{"formula": "monoclinic Al2Ga3InN6", "sg": "Cm", "case": "+2% uniaxial deformation along [010], cell otherwise fixed", "xc": "HSE06@PBE", "computed band gap [eV]": 2.95}
{"formula": "trigonal Al2Ti4CN", "sg": "P-3m1", "case": "+0.75% (0001) biaxial strain", "xc": "PBE", "lattice constant a [Å]": 3.058, "lattice constant c [Å]": 13.61, "density [g/cm³]": 4.089, "mean distance to the nearest neighbour [Å]": 2.291, "shortest distance from C to its first shell of neighbours [Å]": 2.109, "longest distance from C to its first shell of neighbours [Å]": 2.109, "measured": "unstrained Ti2AlC0.5N0.5 (alloy, hexagonal, P63/mmc): density = 4.2 g/cm³ (polycrystal, experimental density)"}
{"formula": "tetragonal PbZnSc2", "sg": "P4/mmm", "case": "uniaxial strain ε = +1.5% along [100]", "xc": "PET-OMat-S (machine-learned potential)", "lowest optical phonon at the zone centre (negative if imaginary) [cm⁻¹]": 78.86}
{"formula": "TiVSi4", "sg": "P2/c", "case": "-2% uniaxial strain along [100]", "xc": "r2SCAN", "lattice constant a [Å]": 5.726, "lattice constant b [Å]": 4.673, "lattice constant c [Å]": 5.873, "density [g/cm³]": 4.466, "mean distance to the nearest neighbour [Å]": 2.467, "shortest distance from Ti to its first shell of neighbours [Å]": 2.515}
{"formula": "MoN", "sg": "I4/mmm", "xc": "PBE+D3(BJ)", "density of states within about 0.2 eV of the Fermi level [states/eV per atom]": 0.477, "energy relative to the P63mc structure [meV/atom]": 324.0}
{"formula": "orthorhombic ScKBr4", "sg": "Cmmm", "case": "strained +3% in shear between [001] and [100]", "xc": "r2SCAN", "remark": "doubtful", "mean electron mass [electron masses]": 1.85}
{"formula": "monoclinic Ni7PdGe7Si", "sg": "Pm", "case": "+0.8% (001) biaxial strain", "xc": "PBE", "longest distance from Ni to its first shell of neighbours [Å]": 2.915, "strain normal to the (001) plane [%]": -0.842}
{"formula": "trigonal Hg2AsBr", "sg": "P3m1", "xc": "RPBE+D3", "density of states within about 0.2 eV of the Fermi level [states/eV per atom]": 0.144}